First-principles data

ordered W0.5Mo0.5 [Cmmm] / PBEsol / E_f: 0.00 eV atom⁻¹
ZrVSi [P4/nmm] / PBEsol (remark: doubtful: it includes the strain energy of another functional's geometry) / E_f: -0.80 eV atom⁻¹
Pd3Pt3Ga2 [Fmmm] / MACE-MPA-0 (machine-learned potential) / E_f: -0.46 eV atom⁻¹
Hf3VSi4Ge4 [C222] / SevenNet-0 (machine-learned potential) / E_f: -0.43 eV atom⁻¹